Simulation summary

orthorhombic Pt2PdMg8 [Immm] by r²SCAN => volume 18.2 Å³/atom
monoclinic Cd3LiCsO4 [Cm] by r²SCAN => volume 16.0 Å³/atom
orthorhombic Si2BP [Pmm2] by r²SCAN => volume 15.6 Å³/atom
cubic yttrium iridate (Y2Ir2O7) [Fd-3m] by r²SCAN => volume 11.9 Å³/atom